First-principles data

With PBE, we obtain for PbSnMgS3 (I4mm) a reciprocal of the direction-averaged inverse hole effective mass of 0.188 m_0.
With GLLB-SC, we obtain for Al<sub>6</sub>As<sub>5</sub>Sb (P3m1) a reciprocal of the direction-averaged inverse hole effective mass of 0.308 m_0.
Calculations on BaPbSn<sub>2</sub>O<sub>6</sub> (P4/mmm) (under biaxial strain of -1.6% in the (001) plane) with PBE (remark: doubtful) yield a reciprocal of the direction-averaged inverse hole effective mass of 1.443 m_0 and an E(ε) − E(0) of 7.175 meV atom⁻¹.
With PBE+D3(BJ), we obtain for α-Si<sub>3</sub>N<sub>4</sub> ((0001) biaxial strain, ε<sub>∥</sub> = +1%, ε<sub>⊥</sub> = 0) a reciprocal of the direction-averaged inverse hole effective mass of 1.412 m_0.
With r²SCAN+D3(BJ), we obtain for In<sub>4</sub>Ga<sub>4</sub>SSe<sub>7</sub> (P3m1) a reciprocal of the direction-averaged inverse hole effective mass of 0.440 m_0.
With PBEsol, we obtain for MgCdSn2O6 (R3) (-1% uniaxial strain along [1-100]) a reciprocal of the direction-averaged inverse hole effective mass of 2.156 m_0, an E(ε) − E(0) of 0.815 meV atom⁻¹ and an axial stress under uniaxial loading (tensile positive) of -2.003 GPa.
Calculations on MgHg<sub>3</sub>S<sub>3</sub>Se (Pm) with PBE (remark: doubtful: the gap is so narrow that the bands may be inverted) yield a reciprocal of the direction-averaged inverse hole effective mass of 0.108 m_0.
With LDA, we obtain for ZnTiI<sub>6</sub> (R-3) a reciprocal of the direction-averaged inverse hole effective mass of 0.320 m_0.
Calculations on InAl<sub>3</sub>O<sub>6</sub> (Cm) ((001) biaxial strain, ε<sub>∥</sub> = +1%, ε<sub>⊥</sub> = 0) with PBE (remark: doubtful) yield a reciprocal of the direction-averaged inverse hole effective mass of 3.447 m_0.
Calculations on K<sub>2</sub>SnCl<sub>6</sub> (Fm-3m) (uniaxially strained by -1.2% along [110]) with LDA (remark: doubtful) yield a reciprocal of the direction-averaged inverse hole effective mass of 1.097 m_0.
Calculations on PbAl<sub>2</sub>HfO<sub>6</sub> (R32) with r²SCAN+rVV10 yield a reciprocal of the direction-averaged inverse hole effective mass of 1.261 m_0.
With PBEsol, we obtain for Tl<sub>2</sub>SnGeCl<sub>6</sub> (Pm) (remark: doubtful) a reciprocal of the direction-averaged inverse hole effective mass of 0.892 m_0.
With PBEsol, we obtain for YAlBN<sub>3</sub> (P3m1) a reciprocal of the direction-averaged inverse hole effective mass of 0.890 m_0.
With PBEsol, we obtain for InAlSb<sub>2</sub> (P-4m2) (uniaxially strained by +1% along [100]) a reciprocal of the direction-averaged inverse hole effective mass of 0.075 m_0, an E(ε) − E(0) of 0.641 meV atom⁻¹ and an axial stress under uniaxial loading (tensile positive) of 0.649 GPa.
With PBE+D3, we obtain for Rb5PH2 (P4/mmm) a reciprocal of the direction-averaged inverse hole effective mass of 0.993 m_0.
Calculations on marcasite FeS2 (Pnnm) with r²SCAN yield a reciprocal of the direction-averaged inverse hole effective mass of 0.822 m_0.
With PBE+D3(BJ), we obtain for Br<sub>2</sub>Cl<sub>3</sub>F<sub>3</sub> (Cm) ((001) biaxial strain, ε<sub>∥</sub> = +2.25%, ε<sub>⊥</sub> = 0) a reciprocal of the direction-averaged inverse hole effective mass of 3.759 m_0, an E(ε) − E(0) of 0.516 meV atom⁻¹ and a mean in-plane stress (negative in compression) of 0.382 GPa.
With TPSS, we obtain for BaPbTiSnO<sub>6</sub> (P4<sub>2</sub>/mmc) (remark: doubtful) a reciprocal of the direction-averaged inverse hole effective mass of 0.963 m_0.
With LDA, we obtain for In<sub>3</sub>BN<sub>4</sub> (P3m1) (remark: doubtful: the gap is so narrow that the bands may be inverted) a reciprocal of the direction-averaged inverse hole effective mass of 0.145 m_0.
Calculations on ScBi<sub>2</sub>AlO<sub>6</sub> (P-6m2) with PBE yield a reciprocal of the direction-averaged inverse hole effective mass of 1.443 m_0, a Hill-averaged shear modulus G<sub>H</sub> of 45.70 GPa, an aggregate Young's modulus Y (VRH) of 124.0 GPa, an elastic stiffness constant C<sub>11</sub> of 178.6 GPa and an elastic stiffness constant C<sub>12</sub> of 125.4 GPa.
Calculations on BiInS2Te (Imm2) with LDA yield a reciprocal of the direction-averaged inverse hole effective mass of 1.270 m_0.
Calculations on Al<sub>6</sub>MoO<sub>12</sub> (R-3) ([11-20]–[1-100] shear strain: +2.25%) with r²SCAN (remark: doubtful) yield a reciprocal of the direction-averaged inverse hole effective mass of 1.015 m_0.
With PBEsol, we obtain for K<sub>2</sub>O<sub>6</sub>BrCl (R3m) a reciprocal of the direction-averaged inverse hole effective mass of 1.976 m_0.
With PBE, we obtain for CdZn<sub>2</sub>Se<sub>3</sub> (P3m1) (+1.5% [11-20] uniaxial strain, lateral dimensions fixed) a reciprocal of the direction-averaged inverse hole effective mass of 0.240 m_0, an E(ε) − E(0) of 1.373 meV atom⁻¹ and an axial stress under uniaxial loading (tensile positive) of 1.135 GPa.
Calculations on Pb<sub>2</sub>TiSnO<sub>6</sub> (P4/mmm) (lattice parameters set to Ca<sub>2</sub>TiSnO<sub>6</sub> values) with PBE yield a reciprocal of the direction-averaged inverse hole effective mass of 0.430 m_0.
Calculations on Ge3Si3N8 (Pm) (+0.75% biaxial strain in the (001) plane) with LDA yield a reciprocal of the direction-averaged inverse hole effective mass of 1.111 m_0.
Calculations on Al6P5As (Cm) with PBEsol yield a reciprocal of the direction-averaged inverse hole effective mass of 0.355 m_0.
With PBE, we obtain for HfZrO3Se (Pmm2) (remark: doubtful: it relaxed to a cell whose proportions differ from the given one's by over 8%) a reciprocal of the direction-averaged inverse hole effective mass of 1.148 m_0.
Calculations on B2PN (P-4m2) with PBE yield a reciprocal of the direction-averaged inverse hole effective mass of 0.279 m_0, a Hill-averaged shear modulus G<sub>H</sub> of 209.4 GPa, an aggregate Young's modulus Y (VRH) of 477.1 GPa, an elastic stiffness constant C<sub>11</sub> of 496.5 GPa and an elastic stiffness constant C<sub>12</sub> of 36.23 GPa.
With PBE, we obtain for AlGa<sub>3</sub>O<sub>6</sub> (Cm) (uniaxially strained by +2% along [001]) a reciprocal of the direction-averaged inverse hole effective mass of 3.443 m_0, an E(ε) − E(0) of 2.849 meV atom⁻¹ and an axial stress under uniaxial loading (tensile positive) of 4.458 GPa.
Calculations on ilmenite-type MgSnO3 (R-3) (at 2.5 GPa) with PBEsol yield a reciprocal of the direction-averaged inverse hole effective mass of 1.851 m_0.
Calculations on InAl<sub>3</sub>S<sub>6</sub> (Cm) with PBEsol (remark: doubtful) yield a reciprocal of the direction-averaged inverse hole effective mass of 0.951 m_0.